Simulation summary

Formula; Case; Theory; Remark; Result
amorphous SiO₂ surface at a coverage of 4.1 OH per nm²; "Cl atom (in Cl3Si; bonded to Si; one of 3 alike) of the adsorbed product of the step O-H* + Si(nPr)Cl3 → O-SiCl3* + C3H8, adsorbed at an areal density of 0.69/nm²"; r2SCAN+rVV10; "one small patch, and a learned potential made the glass; the surface is metastable, as it has a lower form; the product may have lower forms"; "bond length Cl-Si 2.02 Å; height above the adsorbate-free surface's top heavy atom 2.1 Å"
Si; Se on a lattice site adjacent to interstitial Cl, charge state +1, Cs symmetry; PBEsol at r2SCAN's lattice; -; bond length Cl-Si (at the defect, 64-site cell, one k-point) 2.091 Å
bare Ru(0001); "Cl atom (in ClSi; bonded to Si) of reacted SiCl2 (split into ClSi (on Ru) and Cl (on Ru)), coverage 0.99 per nm²"; r2SCAN+rVV10; other products may be lower; "bond length Cl-Si 2.04 Å; height above the adsorbate-free surface's top heavy atom 3.8 Å"
amorphous InGaZnO₄ surface at a coverage of 6.9 OH per nm²; Cl atom (bonded to Si, and to Zn of the surface) of intact adsorbed Si2Cl6, adsorbed at an areal density of 0.86/nm²; r2SCAN+rVV10; "one small patch, and a learned potential made the glass; the surface is metastable, as it has a lower form; at best metastable, as a reacted form is lower; a bond of the surface opens"; "bond length Cl-Si 2.26 Å; bond length Cl-Zn (to the surface) 2.56 Å; height above the adsorbate-free surface's top heavy atom 0.8 Å"
amorphous Al₂O₃ surface at a coverage of 7.2 OH per nm²; "Cl atom (bonded to Si; one of 2 alike) of intact adsorbed SiHCl3, adsorbed at an areal density of 0.90/nm²"; r2SCAN+rVV10; "one small patch, and a learned potential made the glass; the surface is metastable, as it has a lower form; at best metastable, as a reacted form is lower; a bond of the surface opens"; "bond length Cl-Si 2.08 Å; height above the adsorbate-free surface's top heavy atom 1.1 Å"
uncovered (111) face of iridium; "Cl atom (in ClSi; bonded to Si) of reacted SiCl2 (split into ClSi (on Ir) and Cl (on Ir)), adsorbed at an areal density of 0.98/nm²"; r2SCAN+rVV10; other products may be lower; "bond length Cl-Si 2.02 Å; height above the adsorbate-free surface's top heavy atom 3.7 Å"
clean NiSi(010) (Pnma setting, b the shortest axis); Cl atom (bonded to Si of the surface) of reacted TiCl4 (split into Cl3Ti (on Ni and Si) and Cl (on Si)), adsorbed at an areal density of 0.89/nm²; r2SCAN+rVV10; "the thin slab distorts; the surface is metastable, as it has a lower form; other products may be lower"; "bond length Cl-Si (to the surface) 2.10 Å; height above the adsorbate-free surface's top heavy atom 2.0 Å"